Computed values

VMn2Ru (F-43m)
functional: r²SCAN + spin-orbit coupling
V orbital moment for magnetization along the a axis: -0.017 Bohr magnetons
Ru orbital moment for magnetization along the a axis: 0.025 Bohr magnetons

Au2Ba5Zn5 (C2/m)
functional: DFT-r2SCAN
5d-projected local density of states at the Fermi level per eV per barium atom: 0.92
5d-projected local density of states at the Fermi level per eV per gold atom: 0.045
3d-projected local density of states at the Fermi level per eV per zinc atom: 0.004

La3Si4Sr3 (Amm2)
functional: DFT-r2SCAN
mean atomic volume: 29.8 Å3/atom

wurtzite GaP (P63mc)
functional: DFT-r2SCAN
energy offset between the first and second valence bands: 0.00 eV

NaAs4O6Br (Pnma)
functional: r²SCAN+rVV10
minimum arsenic–oxygen bond distance d_min: 1.78 Å
minimum sodium–oxygen bond distance d_min: 2.47 Å
minimum sodium–bromine bond distance d_min: 3.06 Å

Ga2Mg3Y3Zn (P-62m)
functional: DFT-r2SCAN
unscreened free-carrier plasma energy ħω_p: 2.82 eV
unscreened plasma energy (minimum over polarisation directions): 1.89 eV
lowest plasmon energy: 12.89 eV
−ε′/ε″ (633 nm): 0.08
solar absorptance α_s (opaque): 39 %
VLT (10 nm film): 18 %

CaO12Ti4Y3 (P1)
functional: r²SCAN+U
⟨V_Bader⟩(Ca): 11.4 Å³
⟨V_Bader⟩(Y): 12.2 Å³
⟨V_Bader⟩(Ti): 7.6 Å³
⟨V_Bader⟩(O): 12.7 Å³

BaAgInSn2 (I-4m2)
functional: DFT-r2SCAN
average imaginary part of the interband relative permittivity (800–2500 nm): 29

Pt2ScZn (Pmmn)
functional: DFT-r2SCAN
minimum platinum–zinc bond distance d_min: 2.73 Å
minimum scandium–platinum bond distance d_min: 2.75 Å

Dy(NO3)3 (P21/c)
functional: r²SCAN+rVV10
conduction-band mass along the layers: 2.8 mₑ
m_e* (DOS): 3.5 mₑ
effective conduction band density of states (300 K): 1.6e+20 cm^-3
energy separation between the two lowest conduction bands: 0.06 eV
m_h: 13 mₑ
intralayer hole effective mass: 9.8 mₑ

AgBr6SrY (P-31c)
functional: r²SCAN+rVV10
average electron effective mass: 2.90 mₑ

ErK3Sc2Te6 (C2/m)
functional: r²SCAN+rVV10
E_form: -1.53 eV/atom

Na2NbS4Tl (Fmm2)
functional: r²SCAN+rVV10
convex hull distance ΔE_hull: 18 meV per atom
cohesive energy per atom: 4.08 eV/atom
mass density: 4.02 g/cm³
formation energy E_f calculated with spin–orbit coupling (SOC): -1.095 eV/atom

AsMnSe (Pmn21)
functional: DFT-r2SCAN
average manganese spin moment with its induced spin polarisation included: 3.8 Bohr magnetons

La2BiS (R-3m)
functional: r²SCAN+rVV10
⟨V_Bader⟩(La): 24.1 Å³
⟨V_Bader⟩(Bi): 43.6 Å³
⟨V_Bader⟩(S): 30.3 Å³

NbNi2Zn (P4/mmm)
functional: DFT-r2SCAN
minimum nickel–zinc bond distance d_min: 2.48 Å
minimum niobium–nickel bond distance d_min: 2.69 Å